{"compound": "AlPt", "space_group": "Pmma", "method": "EAM (force field)", "highest zone-centre vibration of the computed cell [cm⁻¹]": 295.2}